First-principles data

[DD-PBE0 on HSE06 geometries] hexagonal La₂O₃, pair made of Zr incorporated on the La sublattice and Hf incorporated on the La sublattice, charge +1, spin 1/2, about Cs symmetry, nucleus: Zr with 5 O at 2.05 to 2.16 Å, part of the defect and with the most spin (remark: this charge is never the stable one; the sign means little, as η is near 1): quadrupole interaction constant eQV_zz/h for zirconium-91 = 47.7 MHz
[HSE06] monoclinic ZrO₂ in #14, pair made of Ta incorporated on the Zr sublattice and Mg incorporated on the Zr sublattice, charge -2, spin 1/2, about C1 symmetry, nucleus: Zr with 7 O at 2.07 to 2.26 Å, 3.47 Å from the atom with the most spin (remark: not checked against measurements): quadrupole interaction constant eQV_zz/h for zirconium-91 = -20.4 MHz, asymmetry of the EFG tensor = 0.16
[HSE06] HfZrO4 in Pc, La on Zr's site next to W on Hf's site, polar orthorhombic phase, Hf and Zr in alternate (001) planes, charge -2, spin 3/2, about C1 symmetry, nucleus: Zr with 7 O at 2.05 to 2.22 Å, 3.48 Å from the atom with the most spin (remark: not checked against measurements): quadrupole interaction constant eQV_zz/h for zirconium-91 = 30.0 MHz, asymmetry of the EFG tensor = 0.74
[PBEsol on HSE06 geometries] monoclinic HfO₂ in #14, pair made of Zr incorporated on the Hf sublattice and Zr incorporated on the Hf sublattice, charge -1, spin 1/2, about C1 symmetry, nucleus: Zr with 7 O at 2.10 to 2.27 Å, part of the defect, 3.29 Å from the atom with the most spin (remark: not checked against measurements): quadrupole interaction constant eQV_zz/h for zirconium-91 = -17.4 MHz